Simulation summary

We ran r²SCAN on ordered BaZr0.5Ti0.5O3 in Fm-3m and found that its r2SCAN high-frequency relative permittivity is 5.12.
When BiMg2VO6 (bismuth magnesium vanadium oxide) in Cmcm is calculated with r²SCAN, the r2SCAN high-frequency relative permittivity is 3.73.
When zircon-type tantalum borate is calculated with r²SCAN, the r2SCAN high-frequency relative permittivity is 4.78.
We ran r²SCAN on W3Cl2F14 in P-1 and found that its r2SCAN high-frequency relative permittivity is 2.55.
When Na3As in P63cm is calculated with r²SCAN, the r2SCAN high-frequency relative permittivity is 7.42.
We ran r²SCAN on LaTeI in Pnma and found that its r2SCAN high-frequency relative permittivity is 6.37.
We ran r²SCAN on MgSc2Te4 (magnesium scandium telluride) in R-3m and found that its r2SCAN high-frequency relative permittivity is 9.42.
When SrTaOF5 in Pmmn is calculated with r²SCAN, the r2SCAN high-frequency relative permittivity is 2.85.